We ran DFT (r2SCAN) on a Ga atom (bonded to 4 O; 3.42 Å from the defect) at interstitial H (charge -1; as H on metal; nearest metals In at 1.8 Å, In at 1.9 Å, Zn at 2.6 Å, Ga at 2.8 Å and In at 3.4 Å) in amorphous InGaZnO4 of low density (5.24 g/cm³) (remark: not checked against measurements; a learned potential made the glass; usually not the lowest form at this charge; includes a lasting rearrangement of the glass; without the cell's charged background, about 0.2 eV higher per unit of positive charge; with the core hole its sign may differ) and found that its initial-state Ga 1s binding-energy shift (relative to its element's mean in the defect-free film) is -0.23 eV and its initial-state Ga 1s binding-energy shift (relative to the same atom without the defect) is -0.22 eV.